DFT results

HSE06 with spin–orbit coupling predicts that electrons in BaCaSn [Pnma] has a 600 K Seebeck coefficient when doped to 1e+18 carriers per cubic centimeter of -439 μV/K, a 600 K Seebeck coefficient when doped to 1e+19 carriers per cubic centimeter of -269 μV/K, a 600 K Seebeck coefficient when doped to 1e+20 carriers per cubic centimeter of -114 μV/K and a 600 K Seebeck coefficient when doped to 1e+21 carriers per cubic centimeter of -69 μV/K.

r²SCAN predicts that Ca2H3Br [P-3m1] (at 300 K) has an intragranular κ_lat along the a axis (grain size 100 nm) of 2.0 W/mK, a κL ∥ b (within one 100 nm grain) of 2.0 W/mK and a lattice thermal conductivity along the c axis within a single 100 nm grain of 1.4 W/mK.

r²SCAN gives zirconium tungstate [P213] a position of the strongest infrared absorption band of 733 1/cm, an intensity of the strongest infrared line of 5297 km/mol, a ΣI_IR of 14795 km/mol and a largest ωLO among the polar modes of 1036 1/cm.

r²SCAN gives NdNbO4 [C2/c] a frequency of the highest phonon mode of 837 1/cm, a highest LO phonon frequency at Γ of 837 1/cm, a mean phonon frequency of 353 1/cm, an equivalent Debye temperature for the first phonon frequency moment of 677 K, a largest frequency gap in the phonon band structure of 86 1/cm and a ZPVE of 65.6 meV per atom.

r²SCAN predicts that Mg2ZnO3 [P-3m1] (at 600 K) has a size of cubic forces relative to harmonic forces in per cent for classical thermal motion of 21, a percentage share of four-phonon interactions in the scattering of heat-conducting phonons of 18 and a percentage contribution of tunneling to thermal conductivity of 12.

r²SCAN gives YBi2O4F [P4/mmm] (remark: has imaginary modes) a softest phonon mode frequency (negative if unstable) of -84 1/cm, a frequency of the highest phonon mode of 617 1/cm and a highest LO phonon frequency at Γ of 581 1/cm.

r²SCAN predicts that Tm2O2(CN2) [P-3m1] has an ion-clamped dielectric constant of 3.79, an ionic part of the relative permittivity of 6.96, a refractive index n of 1.95, a Δn of 0.294, a reflectivity below the band gap of 0.103 and an electronic contribution to the polarizability of 10.6 Å³ per formula unit.

r²SCAN predicts that Ho2Te4O11 [C2/c] (at 600 K) has a 50% quantile of the κL-weighted phonon frequency distribution for a 100 nm grain size of 47 1/cm and a 90% quantile of the κL-weighted phonon frequency distribution for a 100 nm grain size of 223 1/cm.

r²SCAN gives Y2ZnS4 thiospinel (at 300 K) a 50% quantile of the κL-weighted phonon frequency distribution for a 100 nm grain size of 59 1/cm and a 90% quantile of the κL-weighted phonon frequency distribution for a 100 nm grain size of 140 1/cm.

r²SCAN predicts that SrGa4S7 [Pmn21] (remark: without LO-TO splitting) has an ω_max(Γ) of 423 1/cm.

r²SCAN+rVV10 gives Ca2CdAs2 [Cmc21] a specific heat cv at 298 K of 0.348 J/g·K.

PBEsol on HSE06 bands gives n-type conduction in 1T-stannic sulfide (remark: The power factor isn't converged with the carriers' mesh of wavevectors) a DOS effective mass including valley degeneracy at 300 K of 1.8 m_0, a 300 K effective density of states of the band of 5.9 ×10¹⁹ per cm³, a calculated Seebeck coefficient S at 300 K and 1 × 10¹⁸ cm⁻³ of -510 μV/K, a highest model-predicted power factor (PF) at 300 K of 12 μW/(cm K²), an ion-clamped dielectric constant of 6.70 and a total dielectric constant (electronic + ionic) of 13.7.

r²SCAN gives Ba5Dy8Zn4O21 [I4/m] an rms vibrational amplitude of barium in the c direction at 298 K of 0.081 angstrom, a r.m.s. amplitude of thermal vibration of Ba transverse to the c-axis at T = 298 K of 0.085 angstrom, an rms vibrational amplitude of dysprosium in the c direction at 298 K of 0.063 angstrom, a r.m.s. amplitude of thermal vibration of Dy transverse to the c-axis at T = 298 K of 0.062 angstrom, an rms vibrational amplitude of zinc in the c direction at 298 K of 0.074 angstrom and a r.m.s. amplitude of thermal vibration of Zn transverse to the c-axis at T = 298 K of 0.073 angstrom.

r²SCAN+U and HSE06 gives Al3CrO6 [Pc] an elastic modulus c44 of 162 GPa, an elastic modulus c55 of 164 GPa, an elastic modulus c66 of 138 GPa, an elastic modulus c15 of 5.9 GPa, an elastic modulus c25 of 6.4 GPa and an elastic modulus c35 of 8.7 GPa.

r²SCAN+rVV10 and r²SCAN gives Sr2MgSb2 [Cmc21] an elastic modulus c44 of 18.2 GPa, an elastic modulus c55 of 29.7 GPa and an elastic modulus c66 of 32.0 GPa.

r²SCAN+rVV10 gives Ca6Se5 [C2/m] (at 600 K) a κL,a of 3.5 W/mK, a κL,b of 3.4 W/mK and a κL along c of 3.5 W/mK.